First-principles data

HSE06 ΔSCF on r2SCAN+rVV10 geometries predicts that an N atom (bonded to 2 C and Hf) of intact adsorbed Hf(NEtMe)4 on clean (100)-oriented MgO surface (areal coverage of 0.71 per square nanometer) (remark: its lab check passed, but had no case like this) has a core-level N 1s binding energy (from the vacuum level of the adsorbate-free surface, calibrated to one measured line) of 401.75 eV.